At the r²SCAN+U level, MgO7P2V in P21/c shows an elastic tensor component C44 of 54.8 GPa, an elastic tensor component C55 of 67.7 GPa, an elastic tensor component C66 of 89.8 GPa, an elastic tensor component C15 of -18.2 GPa, an elastic tensor component C25 of -24.5 GPa and an elastic tensor component C35 of 24.0 GPa.